Simulation summary

DD-PBE0 predicts that one water molecule incorporated either molecularly or dissociatively (two OH) in amorphous GaZnO of composition Ga:Zn = 1:2 (at a site beside a void where it rests at charge 0 as two hydroxyls, with O bonded to Ga at 1.98 Å, Zn at 2.06 Å, Zn at 2.11 Å, and O bonded to Zn at 2.03 Å, Zn at 2.08 Å, Zn at 2.09 Å) (remark: a learned potential made the glass; not checked against measurements, and a related check on crystals missed; one site in one model) has a relative energy of the two-OH form (intact molecule taken as zero) of -0.54 eV.
r²SCAN predicts that one water molecule incorporated either molecularly or dissociatively (two OH) in amorphous GaZnO of composition Ga:Zn = 2:1 (mean over sites beside voids) (remark: a learned potential made the glass; not checked against measurements, and a related check on crystals missed) has a relative energy of the two-OH form (intact molecule taken as zero) of -0.21 eV.
HSE06 (relaxed in HSE06) gives one water molecule incorporated either molecularly or dissociatively (two OH) in amorphous InZnO of composition In:Zn = 1:3 (at a site beside a void where it rests at charge 0 as two hydroxyls, with O bonded to Zn at 2.00 Å, In at 2.14 Å, Zn at 2.15 Å, and O bonded to Zn at 1.94 Å, Zn at 2.02 Å, Zn at 2.10 Å) (remark: a learned potential made the glass; not checked against measurements, and a related check on crystals missed; one site in one model; includes a lasting rearrangement of the glass) a relative energy of the two-OH form (intact molecule taken as zero) of -0.47 eV.
r²SCAN predicts that one water molecule incorporated either molecularly or dissociatively (two OH) in amorphous InGaO of composition In:Ga = 2:1 (mean over sites beside voids) (remark: a learned potential made the glass; not checked against measurements, and a related check on crystals missed) has a relative energy of the two-OH form (intact molecule taken as zero) of -0.58 eV.
r²SCAN gives one water molecule incorporated either molecularly or dissociatively (two OH) in amorphous InZnO of composition In:Zn = 2:1 (mean over sites beside voids) (remark: a learned potential made the glass; not checked against measurements, and a related check on crystals missed) a relative energy of the two-OH form (intact molecule taken as zero) of -0.61 eV.
HISS predicts that one water molecule incorporated either molecularly or dissociatively (two OH) in amorphous InGaO of composition In:Ga = 3:1 (at a site beside a void where it rests at charge 0 as two hydroxyls, with O bonded to Ga at 2.17 Å, In at 2.21 Å, In at 2.29 Å, and O bonded to In at 2.16 Å, In at 2.19 Å, In at 2.35 Å) (remark: a learned potential made the glass; not checked against measurements, and a related check on crystals missed; one site in one model) has a relative energy of the two-OH form (intact molecule taken as zero) of -1.08 eV.